AM05 run on V₂Ru₃Zn (space group P4/mmm) finished: density of states within about 0.2 eV of the Fermi level = 0.637 states/eV per atom
DFT-r2SCAN run on Au₂ZnGa₂ (space group P-3m1) finished: density of states within about 0.2 eV of the Fermi level = 0.247 states/eV per atom, Drude plasma energy (mean over directions) = 6.240 eV, Drude plasma energy (in the basal plane) = 6.199 eV, Drude plasma energy (along c) = 6.320 eV, resistivity times mean free path, ρλ (mean over directions) = 13.60 10⁻¹⁶ Ω m², resistivity times mean free path, ρλ (in the basal plane) = 14.21 10⁻¹⁶ Ω m²